First-principles data

Formula  Symmetry  System  Method  Result
Na3SnO3(NH2)  P-1  -  HSE  calculated smallest valence-to-conduction band separation at the same k-point 3.96 eV
CaWF6  R-3  -  r²SCAN  density 4.14 g/cm³; E_compound − E_competing phases 69 meV atom⁻¹; atomisation energy per atom 5.12 eV per atom
Sr9Pb3O2  P-3m1  -  r²SCAN  formation enthalpy -1.30 eV per atom
Ba4Ga3Si(001) slab  Pmm2  -  RPBE  E_ads(N) from RPBE -0.17 eV
GdBiS3  R3c  -  HSE  calculated energy band gap 2.38 eV
ScGaO3  R3c  -  r²SCAN  magnetic moment 0.00 Bohr magnetons per atom
NiInO3(111) slab  Pnma  -  r²SCAN  surface energy γ 1.51 J/m^2
ErIrP  Pnma  -  GGA-PBEsol  formation enthalpy -1.22 eV per atom
V3Ru4Si(01-12) slab  R-3m  -  r²SCAN  work function φ 3.68 eV
Ta2Nb3B6  Cmmm  (010) surface  r²SCAN  surface energy γ 3.67 J/m^2
Cu2HgGeTe2S2(111) slab  C2  -  r2SCAN+rVV10  surface energy γ 0.52 J/m^2
AgMgInSe3  I-42d  -  HSE  calculated energy band gap 1.73 eV
TiNbC  P3m1  (0001) surface  r²SCAN  surface energy γ 2.07 J/m^2
HoCoGa3Ge  I4mm  -  GGA-PBEsol  formation enthalpy -0.54 eV per atom
CaCu4Al8(310) slab  I4/mmm  -  r²SCAN  work function φ 4.15 eV
CrTiSbO6  P42nm  u: Cr 3  r2SCAN+U with 3 eV on Cr  overpotential for water oxidation to O₂ 0.60 V; reaction free energy of the OH* → O* step 1.83 eV; OH adsorption free energy 1.40 eV